DFT results

the reaction MoH2Cp2* → MoH2(cyclo[CCHCHCHCH])(Cp)* + H* on Mo(110) precovered with 11.4 NH per nm², 1.75 nm² cell by RPBE//rev-vdW-DF2 (remark: the layer rearranges into a higher form than its reference, and a lower one may exist; the barrier may be too low, as DFT didn't follow the whole path; it binds differently on the clean surface) => energy of the transition state less that on the clean surface, both relative to the gas 4.56 eV
the reaction CH3OH* → CH3O* + H* on Ru(0001) precovered with 1.3 PhEt per nm², 1.59 nm² cell, PhEt: ethylbenzene by RPBE//rev-vdW-DF2 (remark: the clean surface's cell may differ in width) => energy of the transition state less that on the clean surface, both relative to the gas 0.04 eV